Simulation summary

Q: What does MS1 give for Bi at the Sn position (Bi_Sn) in C₂Nb₄PSn (P6̄m2, #187) (sublattice concentration 1/4) (remark: doubtful: it includes the strain energy of another functional's geometry)?
A: The substitution energy is 0.86 eV.

Task: estimate the DFT (r2SCAN) result for a (010)-oriented surface of AsNiSc₂ (Amm2, #38) (5.5 Å thick).
Answer: DOS near E_F (about ±0.2 eV) 0.996 states/eV per atom

Task: estimate the DFT (r2SCAN) result for a (101̄0)-oriented surface of Ag₃LaZn₂ (P6₃/mmc, #194) (11.8 Å thick).
Answer: theoretical energy band gap 0.00 eV

Task: estimate the DFT (LDA) result for a (112̄0)-oriented surface of Cd₄MgSe₂Te₃ (R3m, #160) (4.5 Å thick).
Answer: VBM depth below vacuum 5.71 eV

Task: estimate the rev-vdW-DF2 result for I₆NbTi (C2/m, #12) (remark: doubtful).
Answer: volume per atom 34.0 A^3/atom

Q: What does DFT-PBEsol give for SSiY₂ (I4₁/amd, #141)?
A: The formation energy per atom is -1.50 eV atom⁻¹.

Q: What does SCAN+rVV10 give for 1T-hafnium(IV) telluride?
A: The DOS near E_F (about ±0.4 eV) is 0.220 states/eV per atom.

Q: What does DFT-PBEsol give for Ti4Ru3Cu (Pmmm)?
A: The DOS near E_F (about ±0.4 eV) is 0.614 states/eV per atom.

Q: What does MVS give for Sn at the Ga position (Sn_Ga) in CsGaS₃ (P2₁/c, #14) (sublattice concentration 1/8)?
A: The M_tot per cell is 1.05 μ_B and the largest single-site spin moment (m_max) is 0.185 μ_B.

Q: What does r2SCAN+D3(BJ)-ATM give for titanium monoaluminide (TiAl) (R3̄m, #166)?
A: The DOS near E_F (about ±0.2 eV) is 1.047 states/eV per atom and the average v_F is 3.250 10⁵ m/s.

Q: What does r2SCAN+SOC give for a neutral Al-on-Mo antisite in TiMoAl6 (P4/mmm) (32-atom cell, from the pure elements)?
A: The ΔE_f is 2.11 eV.

Q: What does hybrid DFT (HSE06) give for Ti at the Hf position (Ti_Hf) (8-fold site) in Ge₃Hf₅ (P6₃/mcm, #193) (with 5% titanium)?
A: The DOS near E_F (about ±0.4 eV) is 0.374 states/eV per atom.

Q: What does r2SCAN+rVV10 give for Al₂NiY (Cmcm, #63)?
A: The volume per atom is 17.6 A^3/atom.

Q: What does DFT (r2SCAN) give for Be at the Sn position (Be_Sn) in A15 Mo₃Sn (sublattice concentration 1/8)?
A: The a-axis length is 5.063 Å, the mean distance between the dopant and its 12 nearest neighbours is 2.727 Å and the relative change in volume per atom is -1.792 %.

Task: estimate the hybrid DFT (HSE06) result for a (112̄0)-oriented surface of AgCo₃Ir₂ (P3m1, #156) (5.3 Å thick) (remark: doubtful: the run may have ended in a false, metastable or unconverged electronic or spin state).
Answer: magnetic moment 1.28 μB per atom

Q: What does SOGGA give for LiCuAg2Cl4 (I-42m)?
A: The average electron effective mass is 0.33 m_e.

Q: What does hybrid DFT (HSE06) give for ScNiAl2 (Cmcm)?
A: The DOS near E_F (about ±0.2 eV) is 0.314 states/eV per atom.

Task: estimate the r2SCAN+D3(BJ)-ATM result for a neutral Ta antisite on the Hf site (Ta_Hf) in C₄HfTa₃ (Cmmm, #65) (32-atom supercell, elemental reference states).
Answer: ΔE_f 1.03 eV

Q: What does DFT-PBEsol give for Ni substituting for Zn in ZnIn7 (Fm-3m) (1 in 4) (remark: doubtful)?
A: The substitution energy is 0.47 eV.

Task: estimate the hybrid DFT (HSE06) result for a (001)-oriented surface of elemental rubidium (Rb) (I4/mmm, #139) (10.7 Å thick) (remark: doubtful: it includes the strain energy of another functional's geometry).
Answer: specific surface energy 0.09 J m⁻²

Task: estimate the r2SCAN+SOC result for a (110)-oriented surface of Ba₃Ca (P4/mmm, #123) (10.1 Å thick).
Answer: specific surface energy 0.36 J m⁻²

Q: What does DFT-PBEsol give for a (101̄0)-oriented surface of Al₂GaP₃ (P31m, #157) (17.3 Å thick)?
A: The EA is 3.98 eV.

Task: estimate the DFT (r2SCAN) result for a neutral Y vacancy (V_Y) (8-fold site) in CaMg₅Y₄ (P4/mmm, #123) (supercell size: 40 atoms).
Answer: DOS near E_F (about ±0.4 eV) 0.939 states/eV per atom

Task: estimate the DFT-PBEsol result for Mn substituting for Ti in Ti2CAs (R-3m) (1 in 14).
Answer: DOS near E_F (about ±0.4 eV) 0.639 states/eV per atom